Relaxed structures from a DFT study of interstitial H at the 30° Shockley partial in C (Fd-3m)

They can include metastable forms and reference structures, such as a clean host or a free molecule. Learned potentials proposed many of the starting structures, and made any amorphous part.

The defect in the dipole's cell (C576H, charge -1), relaxed in r2SCAN:
577
Lattice="13.4648 -12.3769 0.6472 12.7765 12.3769 -0.4994 0 0 10.0687" pbc="T T T"
C 7.856 5.921 -0.176
C 10.812 3.852 -0.057
C 16.62 4.38 -0.077
C 12.256 5.909 -0.053
C 16.61 5.911 -0.087
C 9.328 6.433 -0.109
C 18.054 6.43 -0.129
C 9.341 7.985 -0.09
C 9.402 1.783 -0.024
C 13.775 1.799 0.011
C 10.847 2.31 -0.017
C 15.211 2.319 -0.013
C 15.18 3.859 -0.045
C 12.267 4.367 -0.045
C 13.711 6.421 -0.049
C 13.719 7.961 -0.034
C 10.818 8.487 -0.04
C 15.17 8.47 -0.043
C 10.859 10.03 0.011
C 15.194 10.009 -0.007
C 12.333 10.545 0.035
C 8.116 -0.293 0.134
C 12.397 -0.262 0.084
C 9.507 0.237 0.076
C 8.142 -1.855 0.206
C 18.379 -4.358 0.308
C 6.736 -3.943 0.311
C 6.735 -2.456 0.303
C 5.28 -4.43 0.373
C 19.854 -3.824 0.379
C 19.85 -2.247 0.363
C 3.852 -1.86 0.468
C 21.383 -1.768 0.612
C 3.887 -0.282 0.56
C 2.507 0.251 0.624
C 2.63 1.816 0.743
C 25.887 -0.264 0.767
C 24.473 0.264 0.804
C 4.13 2.318 0.805
C 21.543 -0.221 0.898
C 4.161 3.865 0.865
C 21.67 2.384 0.997
C 21.682 3.909 1.009
C 5.644 4.36 0.978
C 7.121 6.448 1.045
C 20.228 1.915 1.126
C 8.607 3.844 1.139
C 18.782 4.421 1.116
C 18.779 5.936 1.11
C 6.026 -0.437 1.202
C 7.182 1.746 1.155
C 8.638 2.296 1.187
C 17.37 2.342 1.207
C 13.002 3.854 1.224
C 17.347 3.88 1.173
C 10.07 4.366 1.179
C 14.448 4.37 1.214
C 10.062 5.914 1.169
C 14.437 5.908 1.205
C 11.527 6.425 1.2
C 15.884 6.422 1.185
C 11.539 7.968 1.219
C 15.889 7.954 1.195
C 13.002 8.479 1.236
C 14.57 -0.256 1.335
C 18.89 -0.208 1.323
C 11.656 0.251 1.333
C 15.996 0.266 1.31
C 11.592 1.795 1.266
C 15.943 1.811 1.251
C 13.035 2.313 1.258
C 13.038 10.022 1.279
C 14.495 10.536 1.28
C 11.753 -10.543 1.387
C 13.209 -10.028 1.388
C 13.24 -8.485 1.43
C 14.702 -7.974 1.447
C 13.233 -3.86 1.441
C 13.198 -2.319 1.407
C 10.287 -1.816 1.418
C 14.639 -1.801 1.399
C 10.226 -0.272 1.36
C 7.346 0.203 1.352
C 10.35 -7.961 1.471
C 10.353 -6.429 1.481
C 14.713 -6.43 1.466
C 11.8 -5.914 1.461
C 16.177 -5.918 1.497
C 11.788 -4.376 1.451
C 16.167 -4.37 1.486
C 8.886 -3.883 1.496
C 17.63 -3.847 1.526
C 8.861 -2.346 1.464
C 17.597 -2.299 1.479
C 19.055 -1.749 1.515
C 20.22 0.436 1.492
C 19.118 -6.449 1.62
C 7.455 -5.936 1.561
C 7.45 -4.417 1.556
C 6.009 -1.91 1.55
C 20.596 -4.361 1.688
C 4.557 -3.916 1.657
C 4.573 -2.393 1.672
C 22.08 -3.868 1.802
C 4.738 0.213 1.795
C 22.114 -2.323 1.864
C 23.619 -1.821 1.925
C 1.789 -0.271 1.865
C 0.375 0.258 1.901
C 23.752 -0.257 2.046
C 22.368 0.272 2.116
C 4.865 1.766 2.06
C 22.392 1.853 2.201
C 6.385 2.248 2.304
C 6.385 3.825 2.287
C 20.959 4.423 2.293
C 7.857 5.92 2.342
C 19.504 2.453 2.37
C 19.5 3.941 2.357
C 7.858 4.356 2.357
C 16.619 4.383 2.442
C 16.609 5.915 2.432
C 9.328 6.432 2.409
C 18.054 6.437 2.389
C 9.342 7.983 2.428
C 18.119 0.286 2.538
C 9.393 1.782 2.497
C 13.774 1.8 2.528
C 18.093 1.849 2.463
C 10.844 2.308 2.502
C 15.209 2.321 2.506
C 10.811 3.852 2.461
C 15.179 3.86 2.473
C 12.266 4.367 2.473
C 12.256 5.909 2.465
C 13.711 6.422 2.469
C 13.721 7.962 2.484
C 10.818 8.487 2.478
C 15.175 8.473 2.474
C 10.858 10.029 2.53
C 15.207 10.014 2.509
C 13.917 -10.551 2.632
C 12.401 -0.261 2.6
C 16.723 -0.242 2.589
C 9.468 0.24 2.607
C 13.83 0.256 2.581
C 12.33 10.545 2.554
C 11.051 -10.017 2.673
C 15.388 -10.035 2.656
C 11.071 -8.477 2.709
C 15.425 -8.492 2.707
C 12.521 -7.967 2.7
C 12.528 -6.427 2.715
C 13.982 -5.915 2.719
C 9.617 -4.388 2.742
C 13.97 -4.373 2.71
C 11.056 -3.866 2.71
C 15.424 -3.857 2.722
C 11.024 -2.326 2.678
C 15.386 -2.315 2.682
C 8.119 -1.836 2.728
C 12.459 -1.806 2.654
C 16.832 -1.787 2.689
C 8.024 -0.301 2.662
C 16.899 -7.987 2.756
C 8.183 -6.438 2.795
C 16.911 -6.435 2.775
C 9.628 -5.919 2.752
C 18.383 -5.922 2.841
C 18.381 -4.359 2.825
C 6.716 -3.899 2.834
C 6.702 -2.354 2.824
C 5.276 -4.418 2.893
C 19.858 -3.829 2.895
C 19.86 -2.26 2.878
C 3.886 -1.859 2.984
C 21.401 -1.778 3.114
C 3.991 -0.302 3.066
C 2.553 0.246 3.125
C 20.267 0.434 3.209
C 25.881 -0.263 3.29
C 21.593 -0.223 3.33
C 24.469 0.264 3.326
C 2.641 1.811 3.255
C 4.135 2.31 3.318
C 4.164 3.862 3.379
C 20.252 1.91 3.549
C 21.679 2.392 3.494
C 21.686 3.913 3.521
C 5.645 4.359 3.494
C 18.783 4.422 3.635
C 18.778 5.936 3.629
C 7.121 6.448 3.563
C 7.16 1.738 3.683
C 8.631 2.29 3.707
C 17.37 2.341 3.725
C 8.603 3.841 3.658
C 13.002 3.854 3.742
C 17.347 3.88 3.692
C 10.068 4.364 3.697
C 14.448 4.37 3.732
C 10.061 5.913 3.686
C 14.437 5.907 3.723
C 11.526 6.424 3.718
C 15.883 6.421 3.704
C 11.539 7.968 3.736
C 15.887 7.952 3.715
C 18.96 -0.201 3.772
C 11.66 0.251 3.843
C 15.992 0.265 3.829
C 11.594 1.795 3.782
C 15.943 1.811 3.77
C 13.035 2.313 3.775
C 13.003 8.479 3.753
C 13.038 10.022 3.794
C 14.497 10.537 3.795
C 11.753 -10.544 3.906
C 13.208 -10.027 3.907
C 13.24 -8.485 3.948
C 13.198 -2.319 3.925
C 10.289 -1.816 3.93
C 14.638 -1.8 3.917
C 10.233 -0.271 3.868
C 14.568 -0.256 3.854
C 7.27 0.201 3.937
C 10.352 -7.959 3.987
C 14.702 -7.973 3.965
C 10.355 -6.428 3.998
C 14.713 -6.429 3.983
C 11.801 -5.914 3.978
C 16.177 -5.916 4.014
C 11.788 -4.376 3.969
C 16.169 -4.367 4.003
C 8.887 -3.884 4.008
C 13.233 -3.86 3.959
C 17.635 -3.842 4.042
C 8.863 -2.346 3.976
C 17.605 -2.29 3.992
C 19.077 -1.738 4.021
C 19.119 -6.45 4.137
C 7.455 -5.936 4.07
C 7.45 -4.418 4.063
C 20.596 -4.362 4.206
C 4.552 -3.92 4.181
C 4.562 -2.401 4.21
C 5.983 -1.906 4.162
C 22.079 -3.866 4.32
C 22.111 -2.318 4.381
C 23.609 -1.817 4.443
C 1.796 -0.272 4.373
C 4.659 0.219 4.379
C 0.377 0.257 4.41
C 5.97 -0.434 4.526
C 23.717 -0.253 4.562
C 22.302 0.28 4.613
C 4.844 1.775 4.589
C 22.367 1.845 4.711
C 6.378 2.26 4.825
C 6.381 3.829 4.805
C 20.959 4.415 4.806
C 19.53 2.382 4.864
C 19.512 3.905 4.859
C 7.857 4.358 4.875
C 7.856 5.921 4.859
C 16.61 5.911 4.949
C 9.328 6.433 4.926
C 18.055 6.43 4.908
C 9.34 7.985 4.945
C 18.186 0.288 5.035
C 9.402 1.783 5.011
C 13.775 1.8 5.046
C 18.116 1.832 4.97
C 10.847 2.31 5.018
C 15.211 2.319 5.023
C 10.812 3.853 4.978
C 15.18 3.859 4.991
C 12.266 4.368 4.991
C 16.621 4.38 4.96
C 12.256 5.909 4.982
C 13.71 6.421 4.986
C 13.719 7.961 5.001
C 10.817 8.489 4.995
C 15.17 8.47 4.992
C 10.855 10.033 5.046
C 15.194 10.009 5.029
C 13.918 -10.551 5.147
C 12.397 -0.262 5.12
C 16.752 -0.24 5.086
C 9.507 0.237 5.111
C 13.829 0.256 5.099
C 12.329 10.546 5.071
C 11.039 -10.022 5.189
C 15.389 -10.037 5.172
C 11.066 -8.481 5.226
C 15.425 -8.493 5.222
C 12.519 -7.969 5.217
C 12.527 -6.428 5.232
C 13.982 -5.915 5.236
C 13.971 -4.373 5.227
C 11.054 -3.866 5.228
C 15.426 -3.855 5.238
C 11.022 -2.326 5.195
C 15.391 -2.312 5.197
C 8.142 -1.855 5.241
C 12.457 -1.806 5.172
C 16.84 -1.783 5.2
C 8.116 -0.293 5.169
C 16.9 -7.989 5.272
C 8.181 -6.438 5.311
C 16.912 -6.435 5.291
C 9.626 -5.92 5.27
C 9.614 -4.388 5.26
C 18.382 -4.357 5.341
C 6.736 -3.943 5.347
C 6.735 -2.456 5.338
C 18.383 -5.922 5.358
C 5.28 -4.431 5.41
C 19.856 -3.825 5.411
C 19.86 -2.25 5.391
C 3.852 -1.86 5.504
C 21.385 -1.77 5.631
C 3.886 -0.282 5.596
C 2.506 0.25 5.66
C 25.877 -0.263 5.804
C 21.526 -0.22 5.849
C 24.455 0.265 5.84
C 2.629 1.816 5.778
C 4.13 2.318 5.84
C 4.161 3.865 5.899
C 21.666 2.377 6.013
C 21.68 3.902 6.038
C 5.644 4.361 6.013
C 20.244 0.409 6.071
C 20.244 1.866 6.095
C 18.79 4.402 6.147
C 18.783 5.925 6.144
C 7.121 6.45 6.08
C 6.026 -0.437 6.237
C 7.182 1.746 6.19
C 8.638 2.296 6.222
C 17.381 2.334 6.236
C 8.607 3.844 6.174
C 17.353 3.871 6.206
C 10.07 4.367 6.214
C 14.449 4.369 6.249
C 10.061 5.915 6.204
C 14.437 5.907 6.24
C 11.526 6.425 6.235
C 15.885 6.42 6.221
C 15.889 7.953 6.23
C 18.956 -0.206 6.316
C 16.009 0.265 6.338
C 11.593 1.795 6.301
C 15.951 1.809 6.283
C 13.036 2.312 6.293
C 13.003 3.854 6.259
C 11.538 7.97 6.254
C 13.001 8.48 6.271
C 13.036 10.023 6.314
C 14.493 10.537 6.315
C 11.746 -10.545 6.421
C 13.204 -10.029 6.423
C 13.2 -2.318 6.442
C 14.642 -1.8 6.432
C 10.227 -0.272 6.395
C 14.578 -0.256 6.368
C 7.346 0.203 6.386
C 11.657 0.251 6.368
C 13.238 -8.486 6.465
C 10.348 -7.964 6.504
C 14.701 -7.975 6.482
C 10.352 -6.431 6.515
C 14.713 -6.43 6.5
C 11.8 -5.915 6.495
C 16.177 -5.917 6.531
C 11.788 -4.377 6.486
C 16.169 -4.368 6.519
C 8.886 -3.885 6.531
C 13.234 -3.86 6.475
C 8.861 -2.347 6.499
C 17.605 -2.292 6.507
C 10.287 -1.817 6.452
C 19.067 -1.74 6.536
C 7.456 -5.941 6.595
C 7.45 -4.42 6.591
C 17.633 -3.843 6.558
C 6.009 -1.91 6.585
C 19.118 -6.449 6.654
C 20.595 -4.359 6.722
C 4.557 -3.917 6.692
C 4.573 -2.394 6.707
C 22.077 -3.863 6.836
C 4.738 0.213 6.829
C 22.108 -2.314 6.893
C 1.785 -0.271 6.899
C 0.368 0.258 6.936
C 23.609 -1.816 6.962
C 23.721 -0.254 7.088
C 22.312 0.278 7.129
C 4.865 1.766 7.094
C 22.368 1.842 7.227
C 6.385 2.249 7.338
C 6.385 3.825 7.321
C 20.958 4.41 7.324
C 19.521 2.39 7.39
C 19.51 3.903 7.386
C 7.858 4.357 7.392
C 7.856 5.922 7.376
C 9.327 6.434 7.444
C 18.057 6.429 7.423
C 9.393 1.782 7.531
C 18.11 1.831 7.491
C 10.844 2.308 7.536
C 15.215 2.318 7.539
C 10.811 3.852 7.496
C 15.183 3.858 7.507
C 12.266 4.367 7.508
C 16.624 4.378 7.475
C 12.256 5.909 7.499
C 16.612 5.911 7.465
C 13.712 6.421 7.503
C 9.339 7.988 7.462
C 13.721 7.962 7.518
C 10.816 8.489 7.513
C 15.175 8.473 7.508
C 15.206 10.014 7.543
C 12.404 -0.262 7.635
C 16.748 -0.243 7.612
C 9.468 0.239 7.641
C 13.837 0.256 7.615
C 18.164 0.282 7.559
C 13.779 1.799 7.562
C 10.854 10.033 7.564
C 12.327 10.546 7.589
C 13.913 -10.551 7.667
C 11.037 -10.022 7.707
C 15.386 -10.036 7.691
C 11.065 -8.482 7.743
C 15.424 -8.492 7.741
C 12.518 -7.97 7.734
C 12.527 -6.429 7.749
C 13.971 -4.373 7.744
C 11.056 -3.867 7.744
C 11.025 -2.327 7.712
C 15.39 -2.314 7.714
C 12.46 -1.806 7.688
C 16.837 -1.786 7.718
C 8.024 -0.301 7.696
C 16.899 -7.987 7.79
C 8.182 -6.446 7.829
C 16.911 -6.435 7.809
C 9.626 -5.924 7.786
C 13.981 -5.915 7.753
C 9.616 -4.391 7.777
C 15.425 -3.857 7.755
C 8.119 -1.837 7.762
C 18.382 -5.921 7.875
C 5.277 -4.422 7.927
C 18.38 -4.357 7.858
C 6.717 -3.901 7.868
C 19.855 -3.825 7.929
C 6.702 -2.356 7.859
C 19.855 -2.252 7.907
C 3.886 -1.859 8.018
C 21.384 -1.771 8.144
C 3.991 -0.302 8.1
C 2.553 0.246 8.159
C 25.873 -0.263 8.325
C 2.641 1.811 8.289
C 21.545 -0.225 8.354
C 24.455 0.264 8.361
C 4.135 2.31 8.352
C 4.164 3.862 8.413
C 21.666 2.384 8.535
C 5.645 4.36 8.528
C 20.231 1.907 8.621
C 21.681 3.906 8.557
C 7.12 6.45 8.597
C 7.16 1.738 8.717
C 8.631 2.29 8.741
C 8.603 3.842 8.692
C 17.352 3.873 8.726
C 10.068 4.365 8.731
C 18.789 4.404 8.668
C 10.061 5.914 8.72
C 18.782 5.926 8.662
C 15.884 6.419 8.737
C 15.887 7.951 8.748
C 18.895 -0.21 8.822
C 20.242 0.422 8.766
C 11.594 1.795 8.816
C 15.949 1.808 8.803
C 13.037 2.312 8.808
C 17.378 2.335 8.756
C 13.003 3.854 8.775
C 14.449 4.369 8.765
C 14.437 5.906 8.756
C 11.526 6.424 8.751
C 11.539 7.969 8.77
C 13.003 8.479 8.786
C 13.039 10.022 8.828
C 14.497 10.537 8.828
C 11.744 -10.544 8.94
C 13.203 -10.028 8.941
C 10.234 -0.271 8.902
C 14.576 -0.257 8.888
C 11.661 0.251 8.876
C 16.006 0.264 8.861
C 13.237 -8.486 8.982
C 10.348 -7.963 9.022
C 14.701 -7.974 8.999
C 10.353 -6.43 9.032
C 14.712 -6.43 9.017
C 11.8 -5.915 9.012
C 16.176 -5.917 9.048
C 11.788 -4.377 9.003
C 16.168 -4.37 9.037
C 8.886 -3.885 9.041
C 13.233 -3.86 8.993
C 8.863 -2.347 9.01
C 13.2 -2.319 8.959
C 17.599 -2.298 9.026
C 10.289 -1.817 8.964
C 14.642 -1.8 8.951
C 7.27 0.201 8.971
C 7.456 -5.941 9.103
C 7.45 -4.421 9.097
C 17.631 -3.846 9.076
C 19.057 -1.744 9.052
C 19.118 -6.449 9.171
C 20.593 -4.357 9.24
C 4.553 -3.921 9.214
C 4.563 -2.401 9.243
C 5.984 -1.907 9.195
C 22.076 -3.861 9.355
C 22.105 -2.308 9.415
C 1.798 -0.272 9.405
C 4.66 0.219 9.412
C 0.379 0.258 9.442
C 23.607 -1.816 9.48
C 5.971 -0.434 9.559
C 23.718 -0.253 9.61
C 4.844 1.775 9.623
C 22.309 0.284 9.668
H 20.381 0.363 9.807
C 22.364 1.848 9.753
C 6.381 3.829 9.839
C 20.958 4.415 9.846
C 6.378 2.26 9.859
C 19.519 2.389 9.929
C 19.51 3.909 9.914
C 7.857 4.358 9.909
C 18.106 1.835 10.015
C 16.748 -0.243 10.14
C 13.83 0.256 10.132
C 18.169 0.289 10.088
C 13.918 -10.551 10.18
C 11.038 -10.021 10.227
C 15.389 -10.037 10.205
C 11.022 -2.326 10.229
C 15.389 -2.314 10.233
C 12.457 -1.806 10.206
C 16.837 -1.788 10.239
C 11.066 -8.48 10.261
C 15.425 -8.493 10.256
C 12.519 -7.969 10.252
C 16.9 -7.989 10.306
C 8.181 -6.438 10.347
C 12.527 -6.429 10.266
C 16.911 -6.436 10.325
C 9.626 -5.921 10.304
C 13.982 -5.915 10.27
C 9.614 -4.388 10.294
C 13.97 -4.373 10.261
C 11.054 -3.866 10.262
C 15.424 -3.857 10.273
C 18.382 -5.922 10.392
